r2SCAN on HSE06 geometries gives Os on Ti's site in rutile TiO2 [P42/mnm] (charge 0, spin 1, about D2h symmetry, nucleus: O with 3 Ti at 1.90 to 1.99 Å, 5.39 Å from the atom with the most spin, mean of 4 alike) a net spin on the atom (in its Voronoi cell) of 0.003 electrons.
DD-PBE0 on HSE06 geometries predicts that a carbon-on-silicon antisite next to a carbon-on-silicon antisite in 4H-carborundum (4H polytype, charge +1, spin 1/2, on the quasi-cubic site of Si and the quasi-cubic site of Si, about C1 symmetry, nucleus: Si with 4 C at 1.87 to 1.90 Å, 1.9 Å from the atom with the most spin) has a net spin on the atom (in its Voronoi cell) of 0.009 electrons.
PBEsol on HSE06 geometries predicts that substitutional gold on the aluminum site in corundum (aluminum(III) oxide) (charge -1, spin 1/2, about C1 symmetry, nucleus: Au with 6 O at 2.05 to 2.42 Å, part of the defect and with the most spin) has a net spin on the atom (in its Voronoi cell) of 0.505 electrons.
r2SCAN on HSE06 geometries predicts that substitutional yttrium on the hafnium site next to substitutional fluorine on the oxygen site in monoclinic hafnium(IV) oxide (charge -1, spin 1/2, on the O site with 3 Hf at a mean 2.08 Å, about C1 symmetry, nucleus: Hf with 7 O at 2.04 to 2.24 Å, 3.53 Å from the atom with the most spin) has a net spin on the atom (in its Voronoi cell) of 0.012 electrons.
r2SCAN on HSE06 geometries gives interstitial Cr in zinc-blende SiGe [F-43m] (an ordered alloy, charge +1, spin 5/2, about Td symmetry, nucleus: Ge with 4 Si at 2.40 to 2.46 Å and 1 Cr at 2.82 Å, 2.82 Å from the atom with the most spin, mean of 6 alike) a net spin on the atom (in its Voronoi cell) of 0.051 electrons.
DD-PBE0 on HSE06 geometries gives substitutional rhodium on the silicon site in beta-trisilicon tetranitride [P6₃/m] (charge -1, spin 1, about C1 symmetry, nucleus: Rh with 4 N at 1.91 to 2.05 Å, part of the defect and with the most spin) a net spin on the atom (in its Voronoi cell) of 1.268 electrons.
r2SCAN on HSE06 geometries gives substitutional hafnium on the yttrium site next to substitutional fluorine on the oxygen site in cubic yttrium sesquioxide (charge -1, spin 1/2, on the Y site with 6 O at a mean 2.28 Å, about C1 symmetry, nucleus: Y with 6 O at 2.23 to 2.36 Å, 3.76 Å from the atom with the most spin) a net spin on the atom (in its Voronoi cell) of 0.115 electrons.
DD-PBE0 on HSE06 geometries predicts that substitutional platinum on the gallium site in gallium mononitride (GaN) (charge +1, spin 1, about Cs symmetry, nucleus: Pt with 4 N at 1.99 to 2.11 Å, part of the defect and with the most spin) (remark: the ground state is unsure) has a net spin on the atom (in its Voronoi cell) of 0.895 electrons.
DD-PBE0 on HSE06 geometries predicts that interstitial hydrogen next to substitutional aluminum on the zirconium site in baddeleyite (zirconium(IV) oxide) (charge -1, spin 1/2, about C1 symmetry, nucleus: Zr with 7 O at 2.03 to 2.31 Å, 3.92 Å from the atom with the most spin) (remark: this charge is never the stable one) has a net spin on the atom (in its Voronoi cell) of 0.029 electrons.
HSE gives substitutional sulfur on the oxygen site in ordered Hf₀.₅Zr₀.₅O₂ [Pc] (polar orthorhombic phase, Hf and Zr in alternate (001) planes, charge +1, spin 1/2, on the O site with 2 Hf and 1 Zr at a mean 2.11 Å, about C1 symmetry, nucleus: Hf with 6 O at 2.03 to 2.25 Å and 1 S at 2.37 Å, 2.37 Å from the atom with the most spin) (remark: this charge is never the stable one) a net spin on the atom (in its Voronoi cell) of -0.010 electrons, a net p spin on the atom (in its PAW sphere) of -0.001 electrons and a net d spin on the atom (in its PAW sphere) of -0.010 electrons.
HSE gives S on Si's site next to Sb on Si's site in diamond cubic Si [Fd-3m] (charge 0, spin 1/2, about C3v symmetry, nucleus: Si with 4 Si at 2.35 to 2.36 Å, 3.86 Å from the atom with the most spin, mean of 3 alike) (remark: the cell is far too small for this state) a net spin on the atom (in its Voronoi cell) of 0.010 electrons, a net s spin on the atom (in its PAW sphere) of 0.002 electrons and a net p spin on the atom (in its PAW sphere) of 0.001 electrons.
PBEsol on HSE06 geometries predicts that substitutional iron on the gallium site next to substitutional carbon on the oxygen site in beta-gallium sesquioxide [C2/m] (charge +1, spin 2, on the Ga site with 6 O at a mean 2.00 Å and the O site with 3 Ga at a mean 1.87 Å, about Cs symmetry, nucleus: Fe with 5 O at 1.93 to 2.10 Å and 1 C at 2.09 Å, part of the defect and with the most spin) (remark: may be spin-contaminated) has a net spin on the atom (in its Voronoi cell) of 3.490 electrons.
r2SCAN on HSE06 geometries gives substitutional zirconium on the aluminum site next to substitutional zirconium on the aluminum site in aluminium nitride (AlN) (charge -1, spin 1/2, about Cs symmetry, nucleus: Zr with 5 N at 2.10 to 2.79 Å, part of the defect, 2.79 Å from the atom with the most spin) a net spin on the atom (in its Voronoi cell) of 0.173 electrons.
PBEsol on HSE06 geometries predicts that Al on Si's site in ZrSiO4 [I41/amd] (charge 0, spin 1/2, about Cs symmetry, nucleus: Zr with 8 O at 2.07 to 2.30 Å, 2.22 Å from the atom with the most spin) (remark: a lower, rearranged state exists) has a net spin on the atom (in its Voronoi cell) of -0.009 electrons.
HSE gives tungsten on a lattice site in germanium (Ge) (at the measured lattice, charge 0, spin 1, about Td symmetry, nucleus: W with 4 Ge at 2.48 Å, part of the defect and with the most spin) a net spin on the atom (in its Voronoi cell) of 1.768 electrons, a net s spin on the atom (in its PAW sphere) of 0.138 electrons, a net p spin on the atom (in its PAW sphere) of -0.001 electrons, a net d spin on the atom (in its PAW sphere) of 1.367 electrons and a net f spin on the atom (in its PAW sphere) of -0.001 electrons.
r2SCAN on HSE06 geometries gives Hf on La's site next to a vacancy of O in hexagonal La2O3 [P-3m1] (charge -3, spin 1, on the O site with 4 La at a mean 2.39 Å, about Cs symmetry, nucleus: O with 1 Hf at 2.04 Å and 3 La at 2.43 to 2.61 Å, 2.61 Å from the atom with the most spin) (remark: the ground state is unsure) a net spin on the atom (in its Voronoi cell) of 0.091 electrons.
DD-PBE0 on HSE06 geometries gives substitutional titanium on the hafnium site next to a silicon-on-hafnium antisite in hafnon (hafnium(IV) silicate) (charge -1, spin 1/2, about Cs symmetry, nucleus: Ti with 7 O at 1.97 to 2.21 Å, part of the defect and with the most spin) a net spin on the atom (in its Voronoi cell) of 0.921 electrons.
HSE predicts that B on Ga's site next to a vacancy of As in zinc-blende GaAs [F-43m] (charge 0, spin 1/2, about Cs symmetry, nucleus: Ga with 4 As at 2.45 to 2.49 Å, 3.92 Å from the atom with the most spin, mean of 2 alike) (remark: this charge is never the stable one) has a net spin on the atom (in its Voronoi cell) of 0.006 electrons, a net s spin on the atom (in its PAW sphere) of 0.003 electrons and a net p spin on the atom (in its PAW sphere) of 0.003 electrons.